Computed values

Formula  Space group  Method  Result  experimental value
nickel copper phosphide (Ni₇CuP₁₆)  P1̄, #2  r2SCAN, quasi-harmonic to first order  r2SCAN-calculated average linear thermal expansivity at T = 300 K 4.3 ppm/K; linear thermal expansivity α averaged from 300 K to 1000 K using the r2SCAN meta-GGA 5.3 ppm/K; mode-averaged Grüneisen parameter at 300 K calculated with the r²SCAN functional 0.53; α_V B_T (300 K, r²SCAN) 1.24 MPa/K  -
Yb₂BeSi₂O₇  P4̄2₁m, #113  r2SCAN, quasi-harmonic to first order  r2SCAN-calculated average linear thermal expansivity at T = 300 K 7.9 ppm/K; linear thermal expansivity α averaged from 300 K to 1000 K using the r2SCAN meta-GGA 9.4 ppm/K; mode-averaged Grüneisen parameter at 300 K calculated with the r²SCAN functional 1.13; α_V B_T (300 K, r²SCAN) 2.74 MPa/K  -
SrZn2Ge2O7  Cmcm  r2SCAN, quasi-harmonic to first order  r2SCAN-calculated average linear thermal expansivity at T = 300 K 1.4 ppm/K; linear thermal expansivity α averaged from 300 K to 1000 K using the r2SCAN meta-GGA 2.7 ppm/K; mode-averaged Grüneisen parameter at 300 K calculated with the r²SCAN functional 0.17; α_V B_T (300 K, r²SCAN) 0.38 MPa/K; axial thermal expansivity along a at T = 300 K from r²SCAN 4.5 ppm/K; axial thermal expansivity along b at T = 300 K from r²SCAN -8.5 ppm/K  -
AuCu3-type YTl₃  -  r2SCAN, quasi-harmonic to first order  r2SCAN-calculated average linear thermal expansivity at T = 300 K 21.7 ppm/K; mode-averaged Grüneisen parameter at 300 K calculated with the r²SCAN functional 2.22; α_V B_T (300 K, r²SCAN) 3.46 MPa/K  -
sodium lanthanum disulfide  I4₁/amd, #141  r2SCAN, quasi-harmonic to first order  r2SCAN-calculated average linear thermal expansivity at T = 300 K 19.7 ppm/K; mode-averaged Grüneisen parameter at 300 K calculated with the r²SCAN functional 1.58; α_V B_T (300 K, r²SCAN) 2.41 MPa/K  -
melilite-type distrontium magnesium disilicate  -  r2SCAN, quasi-harmonic to first order  r2SCAN-calculated average linear thermal expansivity at T = 300 K 9.0 ppm/K; linear thermal expansivity α averaged from 300 K to 1000 K using the r2SCAN meta-GGA 10.4 ppm/K; mode-averaged Grüneisen parameter at 300 K calculated with the r²SCAN functional 1.19; α_V B_T (300 K, r²SCAN) 2.49 MPa/K  -
Sc3AlN  Pm-3m  r2SCAN, quasi-harmonic to first order  r2SCAN-calculated average linear thermal expansivity at T = 300 K 7.9 ppm/K; linear thermal expansivity α averaged from 300 K to 1000 K using the r2SCAN meta-GGA 9.1 ppm/K; mode-averaged Grüneisen parameter at 300 K calculated with the r²SCAN functional 1.29; α_V B_T (300 K, r²SCAN) 2.69 MPa/K  -
rubidium tantalum molybdenum oxide (RbTaMoO₆)  P4₁, #76  r2SCAN, quasi-harmonic to first order  r2SCAN-calculated average linear thermal expansivity at T = 300 K 3.1 ppm/K; linear thermal expansivity α averaged from 300 K to 1000 K using the r2SCAN meta-GGA 3.7 ppm/K; mode-averaged Grüneisen parameter at 300 K calculated with the r²SCAN functional 0.36; α_V B_T (300 K, r²SCAN) 0.73 MPa/K; axial thermal expansivity along a at T = 300 K from r²SCAN 10.0 ppm/K; axial thermal expansivity along b at T = 300 K from r²SCAN 10.0 ppm/K  -
intermetallic DyPt₂Ga₂  P4/nmm, #129  r2SCAN, quasi-harmonic to first order  r2SCAN-calculated average linear thermal expansivity at T = 300 K 10.6 ppm/K; linear thermal expansivity α averaged from 300 K to 1000 K using the r2SCAN meta-GGA 11.0 ppm/K; mode-averaged Grüneisen parameter at 300 K calculated with the r²SCAN functional 2.05; α_V B_T (300 K, r²SCAN) 4.53 MPa/K  -
TlSe-type KInS₂  -  r2SCAN, quasi-harmonic to first order  r2SCAN-calculated average linear thermal expansivity at T = 300 K 24.6 ppm/K; mode-averaged Grüneisen parameter at 300 K calculated with the r²SCAN functional 1.25; axial thermal expansivity along a at T = 300 K from r²SCAN 31.7 ppm/K; axial thermal expansivity along b at T = 300 K from r²SCAN 31.7 ppm/K; r²SCAN linear thermal expansion coefficient α_c at 300 K 10.5 ppm/K  -
intermetallic Zr₄Ni₄Pb₃Bi  P4̄3m, #215  r2SCAN, quasi-harmonic to first order  r2SCAN-calculated average linear thermal expansivity at T = 300 K 9.5 ppm/K; linear thermal expansivity α averaged from 300 K to 1000 K using the r2SCAN meta-GGA 9.9 ppm/K; mode-averaged Grüneisen parameter at 300 K calculated with the r²SCAN functional 1.70; α_V B_T (300 K, r²SCAN) 3.40 MPa/K  -
LBO (LBO)  -  r2SCAN, quasi-harmonic to first order  r2SCAN-calculated average linear thermal expansivity at T = 300 K 7.6 ppm/K; linear thermal expansivity α averaged from 300 K to 1000 K using the r2SCAN meta-GGA 10.0 ppm/K; mode-averaged Grüneisen parameter at 300 K calculated with the r²SCAN functional 0.78; α_V B_T (300 K, r²SCAN) 1.87 MPa/K  linear thermal expansion coefficient 101 10⁻⁶/K (maximum principal value, strongly anisotropic)